Computed values

formula	space group	method	formation energy [eV per atom]
Ba2CuZnO4	P4/mmm	HSE06	-1.77